When TiMo2In (space group P4_2/mmc) is calculated with DFT-r2SCAN, the average volume per atom is 16.9 Å³ per atom. We ran DFT-r2SCAN on La3Si3Sb (space group P2/m) and found that its ρ is 5.25 g/cm^3, its E_compound − E_competing phases is 90 meV/atom, its cohesive energy (E_coh) is 4.95 eV per atom and its electronic DOS g(EF) is 0.40 per eV per atom.